DFT results

According to RPBE on rescaled r²SCAN geometries, nitrogen trapped by the vanadium vacancy in V2AlC (vanadium aluminum carbide) (space group P6_3/mmc, No. 194) (N next to 3 Al and 2 V) (remark: not checked against measurements) has an interstitial N–vacancy binding energy without zero-point correction (positive = attractive) of 0.13 eV and an energy released when the vacancy captures an interstitial N atom (positive if exothermic, with r²SCAN zero-point correction) of 0.13 eV.
According to HSE06 on r²SCAN geometries, an O atom (bonded to 2 Ga and 1 Zn; 2.38 Å from the defect) at interstitial H (charge -1; as H on metal; nearest metals Ga at 1.6 Å, Zn at 2.1 Å, Ga at 2.3 Å, Ga at 2.9 Å and Ga at 3.1 Å) in amorphous oxide of Ga and Zn in the atomic ratio 2:1 (remark: such values missed their lab check; a learned potential made the glass; usually not the lowest form at this charge; includes a lasting rearrangement of the glass) has an oxygen-17 quadrupolar coupling C_Q of 3.60 MHz.
According to ωB97M-V/SMD//B3LYP-D4, Si–N bond scission by NH4⁺/HF2⁻ in water for the Si(OH)2F-NHSiH3 cluster model of silicon nitride (3 further explicit waters, etchant at 1 mol/L, its parts already together, associative path) (remark: this method missed its lab check) has a relative Gibbs energy of the pre-reactive complex (25 °C, separated reactants as zero) of 18.6 kJ/mol, a ΔG of TS1 for Si-F bond formation at 25 °C with respect to the separate reactants of 42.2 kJ/mol, a ΔG(INT1, adduct) at 25 °C relative to separated reactants of 11.0 kJ/mol, a relative free energy of the second transition structure (H transfer) at 25 °C, with the sum of the isolated reactants set to zero of 25.2 kJ/mol, a ΔG of the second intermediate vs. separated reactants (adduct, 25 °C) of -5.7 kJ/mol and a Gibbs free energy change from the isolated reactants to transition state 3 (silicon–nitrogen bond scission) at 25 °C of 1.1 kJ/mol.
According to r²SCAN, the titanium-carbon pair (Ti(In)–C(O)) in c-In2O3 (in its lowest form at each charge) (remark: not checked against measurements) has a charge-state +2 relaxation volume, Fermi level pinned to the valence band edge of 0.6 Å³ and a relaxation volume in charge state +2 with the Fermi level at the conduction band minimum of 11.4 Å³.
At the r²SCAN+rVV10//rev-vdW-DF2 level, the reaction H2* + Cl* → HCl* + H* on Ir(111) precovered with 7.8 Cl per nm² (1.03 nm² cell) (remark: the same calculation in rev-vdW-DF2 missed its lab check on clean surfaces' barriers; the layer rearranges into a higher form than its reference, and a lower one may exist; the search may have missed a lower arrangement of the layer) shows an E_act vs. separately adsorbed reactants of 0.44 eV and an activation energy of the reverse reaction from the separately adsorbed products of 0.45 eV.
According to PBEsol on HSE06 geometries, W on In's site next to a vacancy of In in InGaZnO4 (space group P2/m) (Ga and Zn ordered in rows, charge -1, spin 1/2, on the In site with 6 O at a mean 2.19 Å and the In site with 6 O at a mean 2.19 Å, about C1 symmetry, nucleus: Zn with 4 O at 1.96 to 2.03 Å, 3.58 Å from the atom with the most spin) (remark: sensitive to the k-mesh) has a zinc-67 nuclear quadrupole coupling constant (NQCC) of 7.89 MHz and a net spin within the atom's Voronoi cell of 0.002 electrons.
According to rev-vdW-DF2, the band of the N-C stretch of CH3 bonded to N (one mode per cell) at the reacting site after the step NMe2* → NMe* + CH3* (earlier: NMe2 is adsorbed alone) on clean Mo(110) (1.1 nm² cell) (remark: such values missed their lab check in r2SCAN+rVV10; the product may have lower forms) has a harmonic frequency ω of 1050 cm^-1.
At the LAK with a full core hole on r²SCAN geometries level, an O atom (neighbours Ga at 1.84 Å (which has 5 O), Zn at 1.99 Å (5 O), Zn at 2.06 Å (5 O), In at 2.11 Å (5 O)) in amorphous In-Ga-Zn oxide (In:Ga:Zn = 5:1:6) (defect-free, quenched sample 5, 1 eV broadening, energy scale calibrated to ZnO's measured peak) (remark: such values missed their lab check; a learned potential made the glass) shows an oxygen K-edge photoabsorption onset (defined by σ reaching 0.25 Mb) of 532.30 eV, an absorption-weighted mean photon energy ⟨E⟩ at the O K edge from 528 to 548 eV of 538.96 eV, an oxygen K-edge absorption peak energy (1st of 3 peaks) of 535.7 eV, an O K-edge XAS peak position (peak 2 of 3) of 540.5 eV and an O K-edge photoabsorption peak location (no. 3 of 3) of 542.6 eV.
According to rev-vdW-DF2, HCl* → Cl* + H* on Si-terminated NiSi2(111) with 10.4 Si/nm² preadsorbed (1.15 nm² cell) has a d(Cl–H) at the transition state for the bond being cleaved of 1.68 angstrom, a TS imaginary mode frequency with a frozen slab (absolute value) of 496 cm^-1, a net atomic Bader charges summed over the adsorbate in the transition state of -0.59 e and a ΔE_ZPE‡ for the forward reaction of -0.08 eV.
At the optB88-vdW//rev-vdW-DF2 level, the reaction TiBr4(g) + 2 (CH3)3CNH2(g) → TiN(s) + CH3C(CH2)CH3(g) + CH3C(CH3)NH(g) + 4 HBr(g) + CH3(g) (remark: this method missed its lab check, putting depositions too far uphill) shows an electronic contribution to the reaction energy of 5.63 eV, a free energy change of the reaction at 200 °C, 1 bar of each gas of 2.10 eV, a free energy change of the reaction at 300 °C, 1 bar of each gas of 1.52 eV and a free energy change of the reaction at 400 °C, 1 bar of each gas of 0.94 eV.
According to HSE06 ΔSCF on r²SCAN+rVV10 geometries, a Co atom (in C11H10Co2O5; bonded to 4 C and Co, and to O of the surface) of the adsorbed product of the step CCTBA → CO* + C11H10Co2O5* (CCTBA dissociates at its Co-C bond) on bare monoclinic HfO2(-111) (coverage 0.76 per nm²) (remark: its lab check passed, but had no case like this; its calibration, in a metal, may not carry over; the product may have lower forms; less sure for a transition metal in a compound) has a Co 2p3/2 core-level binding energy (CLBE, from the surface's pre-adsorption vacuum level, aligned to one measured peak) of 785.87 eV.
According to PBEsol on HSE06 geometries, the nitrogen-lithium pair (N(O)–Li(Ga)) in β-Ga2O3 (space group C2/m, No. 12) (charge +1, spin 1, on the Ga site with 4 O at a mean 1.84 Å and the O site with 3 Ga at a mean 1.91 Å, about C1 symmetry) has a spin population summed over all Ga atoms of 0.09 electrons, a spin population summed over all Li atoms of 0.01 electrons, a spin population summed over all N atoms of 1.30 electrons and a spin population summed over all O atoms of 0.60 electrons.